DFT results

Crystal  Symmetry  Case  Functional  Result
zircon (ZrSiO4)  -  Rh atom occupying a Si lattice site (Rh_Si), 1/6 substitution  DFT (PBEsol)  ΔE_sub 9.41 eV
IrCo2Pt  R-3m  (10-10) surface, 7.6 Å film  DFT (PBEsol)  magnetization M 1.04 μ_B/atom